Calculated properties

We ran PET-OMat-S (machine-learned potential) on the (001) face of KGaSe<sub>2</sub> (space group C2/c, monoclinic) (d<sub>slab</sub> = 5.4 Å) and found that its E<sub>surf</sub> is 0.25 J/m².
We ran DFT-HSE06 on the (100) surface of CaAuInGa (space group C2/m) (10.4 Å film) (remark: doubtful: it includes the strain energy of another functional's geometry) and found that its E<sub>surf</sub> is 0.76 J/m².
We ran PET-OMat-S (machine-learned potential) on the (110) face of V<sub>3</sub>Al (space group P4/mmm, tetragonal) (d<sub>slab</sub> = 10.8 Å) and found that its E<sub>surf</sub> is 2.37 J/m².
We ran SevenNet-l3i5 (machine-learned potential) on the (110) face of MnCu<sub>3</sub>Al<sub>4</sub> (space group P4/mmm, tetragonal) (d<sub>slab</sub> = 10.3 Å) and found that its E<sub>surf</sub> is 1.31 J/m².
We ran EAM (force field) on the (100) face of Ta<sub>2</sub>WMo<sub>6</sub> (space group C2/m, monoclinic) (d<sub>slab</sub> = 12.2 Å) and found that its E<sub>surf</sub> is 2.59 J/m².
When the (110) surface of VNiGa (space group I4mm) (3.8 Å film) is calculated with DFT-PBEsol, the E<sub>surf</sub> is 1.99 J/m².
We ran DFT (LDA) on the (110) face of TiNi<sub>4</sub> (space group I4/m, tetragonal) (d<sub>slab</sub> = 15.9 Å) (remark: doubtful: it includes the strain energy of another functional's geometry) and found that its E<sub>surf</sub> is 2.87 J/m².
When the (001) face of Ba<sub>3</sub>Ca<sub>4</sub> (space group I4/mmm, tetragonal) (d<sub>slab</sub> = 15.5 Å) is calculated with BEEF-vdW (remark: doubtful: it includes the strain energy of another functional's geometry), the E<sub>surf</sub> is 0.34 J/m².
When the (10-10) face of MnHfSb<sub>2</sub> (space group P-3m1, trigonal) (d<sub>slab</sub> = 13.7 Å) is calculated with PET-OMat-S (machine-learned potential), the E<sub>surf</sub> is 0.88 J/m².
When the (110) face of Fe<sub>5</sub>Co<sub>4</sub> (space group I4/mmm, tetragonal) (d<sub>slab</sub> = 17.8 Å) is calculated with MACE-MPA-0 (machine-learned potential), the E<sub>surf</sub> is 2.37 J/m².
We ran BEEF-vdW on the (001) surface of TaNb4Se2S2 (space group C2/m) (20.8 Å film) (remark: doubtful: it includes the strain energy of another functional's geometry) and found that its E<sub>surf</sub> is 0.75 J/m².
We ran DFT-HSE06 on the (100) surface of LaPtGa2Al (space group Imm2) (4.3 Å film) (remark: doubtful: it includes the strain energy of another functional's geometry) and found that its E<sub>surf</sub> is 1.37 J/m².
We ran HISS on the (100) surface of alpha-V2O5 (space group Pmmn) (5.3 Å film) (remark: doubtful: it includes the strain energy of another functional's geometry) and found that its E<sub>surf</sub> is 0.33 J/m².
We ran DFT-PBEsol on the (110) face of Pb<sub>7</sub>S<sub>5</sub>Se<sub>2</sub> (space group P-1, triclinic) (d<sub>slab</sub> = 8.2 Å) and found that its E<sub>surf</sub> is 0.44 J/m².
We ran PET-OMAD-S (machine-learned potential) on the (010) face of Sr<sub>2</sub>PdO<sub>3</sub> (space group Immm, orthorhombic) (d<sub>slab</sub> = 8.0 Å) and found that its E<sub>surf</sub> is 1.19 J/m².
We ran DFT-r2SCAN on the (100) face of KMnCl<sub>3</sub> (space group P4/mbm, tetragonal) (d<sub>slab</sub> = 3.4 Å) (remark: not the ground state) and found that its E<sub>surf</sub> is 0.26 J/m².
We ran MACE-MPA-0 (machine-learned potential) on the (010) face of Fe<sub>3</sub>Al<sub>2</sub> (space group Fdd2, orthorhombic) (d<sub>slab</sub> = 12.3 Å) (remark: doubtful: the cells may differ in a second way, such as a distortion that only some of them made, so their differences needn't come from the stated change) and found that its E<sub>surf</sub> is 1.72 J/m².
When the (100) face of SrNi<sub>2</sub>Sb<sub>2</sub> (space group P4/nmm, tetragonal) (d<sub>slab</sub> = 8.9 Å) is calculated with DFT-r2SCAN, the E<sub>surf</sub> is 0.73 J/m².
When the (10-10) face of Rb<sub>2</sub>LiCrI<sub>6</sub> (space group P-3m1, trigonal) (d<sub>slab</sub> = 20.5 Å) is calculated with PET-OMat-S (machine-learned potential), the E<sub>surf</sub> is 0.04 J/m².
We ran HSE12 on the (100) surface of TiV2WN2 (space group Imm2) (5.9 Å film) (remark: doubtful: it includes the strain energy of another functional's geometry) and found that its E<sub>surf</sub> is 2.20 J/m².
When the (100) face of ZrIn<sub>3</sub> (space group I4/mmm, tetragonal) (d<sub>slab</sub> = 6.3 Å) is calculated with DFT (LDA) (remark: doubtful: it includes the strain energy of another functional's geometry), the E<sub>surf</sub> is 1.37 J/m².
When the (110) face of Heusler ScNi<sub>2</sub>Al (d<sub>slab</sub> = 4.2 Å) is calculated with DFT-PBEsol, the E<sub>surf</sub> is 1.52 J/m².
When the (001) face of Au<sub>2</sub>Pd<sub>3</sub>Sn<sub>2</sub> (space group C2/m, monoclinic) (d<sub>slab</sub> = 13.0 Å) is calculated with DFT-PBEsol, the E<sub>surf</sub> is 1.01 J/m².
When the (10-10) face of AgF (space group P6<sub>3</sub>/mmc, hexagonal) (d<sub>slab</sub> = 10.6 Å) is calculated with HSE12 (remark: doubtful: it includes the strain energy of another functional's geometry), the E<sub>surf</sub> is 0.30 J/m².